{"formula": "ordered Mg0.5Zn0.5Se", "sg": "Pmn21, No. 31", "case": "zinc monovacancy (VZn), in the growth environment that most promotes this defect", "xc": "r2SCAN+rVV10 with HSE06 band edges", "formation energy with Fermi level at valence band top (charge +3) [eV]": 1.64, "formation energy with Fermi level at valence band top (charge +2) [eV]": 1.35, "formation energy with Fermi level at valence band top (charge 0) [eV]": 2.65, "formation energy with Fermi level at valence band top (charge -1) [eV]": 2.93, "formation energy with Fermi level at valence band top (charge -2) [eV]": 4.47}
{"formula": "AgZnAsO4", "sg": "I-4", "case": "O vacancy, in equilibrium with the phases into which the crystal would decompose", "xc": "r2SCAN with HSE06 band edges", "remark": "further charges may be stable", "formation energy with Fermi level at valence band top (charge 0) [eV]": 1.50}
{"formula": "ordered In0.5Al0.5Sb", "sg": "R3m, No. 160", "case": "antimony monovacancy (VSb), 3a position (0, 0, 0.62), optimal growth conditions for forming this defect", "xc": "r2SCAN+rVV10 with HSE06 band edges", "remark": "further charges may be stable", "formation energy with Fermi level at valence band top (charge +1) [eV]": 1.71, "formation energy with Fermi level at valence band top (charge 0) [eV]": 1.85, "formation energy with Fermi level at valence band top (charge -1) [eV]": 2.20, "formation energy with Fermi level at valence band top (charge -2) [eV]": 3.17, "formation energy with Fermi level at valence band top (charge -3) [eV]": 4.23}
{"formula": "cubic perovskite BaO3Zr", "case": "potassium at the barium position (KBa), in the growth environment that most promotes this defect", "xc": "r2SCAN with HSE06 band edges", "remark": "further charges may be stable", "formation energy with Fermi level at valence band top (charge -1) [eV]": 1.64}